Co substituting for Ni (next to 2 In, 8 Ni and 2 Sn) in Ni6InSn in P4/mmm (1 in 24) was studied in PBEsol, where its density of states within about 0.4 eV of the Fermi energy equals 1.043 states/eV per atom, its spin polarisation in the vicinity of the Fermi level equals -24.36 %, its total spin magnetic moment of the cell equals 4.611 μ_B and its largest single-site spin moment (m_max) equals 1.317 μ_B.
Within PBEsol, Y_Sc in ScAu2Zn in Fm-3m (substituted fraction x = 1/8) is found to have a density of states within about 0.4 eV of the Fermi energy of 0.465 states/eV per atom.
Within r2SCAN+SOC, As_Se (site 2 of 2) in Ti3S4Se2 in P3m1 (substituted fraction x = 1/8) is found to have a density of states within about 0.4 eV of the Fermi energy of 0.236 states/eV per atom.
Within r²SCAN, a neutral N interstitial in AgAl2Te4 in P-42m (28-atom cell) is found to have a density of states within about 0.4 eV of the Fermi energy of 0.360 states/eV per atom.